r2SCAN+rVV10 predicts that LiYPCl (space group R3m) (+0.75% biaxial strain in the (0001) plane) has an effective mass of electrons of 0.82 m₀.

DFT-LDA gives a sheet of Mo₂SeS₃ (-1.2% uniaxial strain along the shortest lattice vector) (remark: doubtful) an effective mass of electrons of 0.60 m₀.

DFT (PBE) predicts that Al8P2As3Sb3 (space group P3m1) (+2.4% uniaxial strain along [0001]) (remark: doubtful: the gap is so narrow that the bands may be inverted) has an effective mass of electrons of 0.20 m₀.

GFN1-xTB (tight binding) gives 6H-SiC (under biaxial strain of +4.5% in the (0001) plane) an effective mass of electrons of 0.63 m₀. Measurements on unstrained SiC (6H, P63mc) find an electron mass of 0.61 m_e.